DFT results

| Crystal | System | Functional | Remark | Result |
|---|---|---|---|---|
| unsupported (210) nanosheet comprising 12 cationic layers of antipolar Pbca-Hf0.5Zr0.5O2 | bare slab with cations ordered in alternating Hf and Zr planes, Miller indices for a 10.0 × 5.2 × 5.1 Å cell | r2SCAN+rVV10 | not checked against measurements | mean d(M–O_2c) on the higher-E_vac face 1.99 Å; average Bader charge of O bonded to 2 cations at the surface with the higher vacuum level -1.26 e; mean d(M–O_3c) on the higher-E_vac face 2.11 Å; average Bader charge of O bonded to 3 cations at the surface with the higher vacuum level -1.31 e |
| unsupported (010) thin film of polar orthorhombic HfO2 (space group Pmn21) with a thickness of 5 metal-atom layers | Miller indices referred to a 3.4 × 5.1 × 3.8 Å cell, clean surface | r2SCAN+rVV10 | not checked against measurements | mean d(M–O_2c) on the lower-E_vac face 2.05 Å; Bader charge averaged over O sites bound to 2 cations on the face of lower vacuum level -1.29 e; mean d(M–O_3c) on the lower-E_vac face 2.05 Å; Bader charge averaged over O sites bound to 3 cations on the face of lower vacuum level -1.27 e |
| vacuum-separated ZrO2 (100) slab containing 4 cation planes and constructed from the non-centrosymmetric orthorhombic structure (space group Pca2_1) | top and bottom surfaces each with 2 adsorbed H2O per 26 Å² cell, polar direction c | r2SCAN+rVV10 | not checked against measurements | avg. bond length of surface O (CN = 2) 2.02 Å; mean Bader charge of 2-coordinate oxygen at the surface -1.26 e; avg. bond length of surface O (CN = 3) 2.14 Å; mean Bader charge of 3-coordinate oxygen at the surface -1.34 e; avg. M–OH bond length (surface OH, bound to 2 cations) 2.21 Å; mean net Bader charge of OH bridging 2 cations at the surface -0.70 e |